DyMgIn in P-62m; DFT-r2SCAN; unscreened free-carrier plasma energy ħω_p 1.77 eV; minimum unscreened ħω_p over polarizations 1.41 eV; position of the lowest plasmon resonance 12.24 eV; plasmonic quality factor −ε1/ε2 at 633 nm 0.18; solar absorptivity of the opaque material 40 %; visible light transmittance of a 10 nm film 19 %
Ca2Pd5Si3 in Ibam; DFT-r2SCAN; unscreened free-carrier plasma energy ħω_p 3.36 eV; minimum unscreened ħω_p over polarizations 2.43 eV; position of the lowest plasmon resonance 12.37 eV; plasmonic quality factor −ε1/ε2 at 633 nm 0.96; solar absorptivity of the opaque material 34 %; visible light transmittance of a 10 nm film 40 %
Y3Pd12Ga in P4/mmm, tetragonal; DFT-r2SCAN; unscreened free-carrier plasma energy ħω_p 3.60 eV; minimum unscreened ħω_p over polarizations 3.08 eV; position of the lowest plasmon resonance 9.55 eV; solar absorptivity of the opaque material 47 %; visible light transmittance of a 10 nm film 19 %; energy width ΔE of the hyperbolic window 0.00 eV
CaPd2Ge2 in I4/mmm, tetragonal; DFT-r2SCAN; unscreened free-carrier plasma energy ħω_p 5.48 eV; minimum unscreened ħω_p over polarizations 5.29 eV; position of the lowest plasmon resonance 14.46 eV; plasmonic quality factor −ε1/ε2 at 633 nm 0.53; solar absorptivity of the opaque material 38 %; visible light transmittance of a 10 nm film 47 %